DFT results

Calculations on the reaction NH2* + imidazole → N2C3H3* + NH3 on a-Si₃N₄ with 4.3 NH₂/nm² and 4.3 NH/nm² (1.16 nm² cell) with HSE06-D3(BJ)//r²SCAN+rVV10 (remark: r2SCAN+rVV10 missed its lab check on barriers; its edge-sharing tetrahedra may be unusually reactive; one patch of a glass that a learned potential made; other bonds change too; the slab has a lower form) yield an activation barrier (from the adsorbed state) of 1.71 eV and a transition-state energy (relative to the separated reactants) of 0.68 eV. With rev-vdW-DF2//r²SCAN+rVV10, we obtain for the reaction Si-H* + MoO2Cl2 → Si-Cl* + MoHO2Cl on Si(100)-(2×1), with one H on each dimer atom (1.18 nm² cell) (remark: r2SCAN+rVV10 missed its lab check on barriers; a lower, reacted state exists) an activation barrier (from the adsorbed state) of 0.93 eV. Calculations on the reaction aniline → C6H6N* + H* (by C-H scission, on the surface's metal atoms) on Mo(110), with half a layer of O in threefold hollows (2×1) (1.12 nm² cell) with optB88-vdW//r²SCAN+rVV10 (remark: r2SCAN+rVV10 missed its lab check on barriers) yield an activation barrier (from the adsorbed state) of 1.29 eV and a transition-state energy (relative to the separated reactants) of -0.06 eV. Calculations on the etch step F2(g) → F (on a further Si) + F (on its neighbour Si and a further Ge), with the surface's Si-Ge parted (the first reaction of F2 near the Si-Ge dimer bond of (*Ge)(*GeF)(*Si)SiF) on Si₀.₅Ge₀.₅(100)(2×1) with one F per dimer atom (at a site where one Si atom starts bonded to F at 1.59, Si at 2.36, Ge at 2.39, Ge at 2.47 Å, 1.22 nm² cell) with RPBE//r²SCAN+rVV10 (remark: r2SCAN+rVV10 missed its lab check on barriers; another bond may react more easily; one random arrangement of the alloy) yield an activation barrier (from the adsorbed state) of 0.10 eV, a transition-state energy (relative to the separated reactants) of 0.36 eV, a reverse barrier of 5.05 eV and an overall barrier (largest rise from any state to a later one) of 0.36 eV.